DFT results

amorphous In-Ga oxide (In:Ga = 1:1), O atom (bonded to 3 In and 1 Ga; 2.33 Å from the defect) at an O vacancy (charge +2; the missing O was bonded to 1 In and 3 Ga; nearest metals In at 2.0 Å, Ga at 2.3 Å, Ga at 2.5 Å, Ga at 2.6 Å and Ga at 2.9 Å)
functional: DFT (r2SCAN)
remark: not checked against measurements; a learned potential made the glass; without the cell's charged background, about 0.2 eV higher per unit of positive charge; with the core hole its sign may differ
initial-state O 1s core-level binding energy shift relative to the O average in the defect-free film: 0.47 eV
initial-state O 1s core-level shift (CLS) from the same atom's binding energy in the pristine structure: 0.23 eV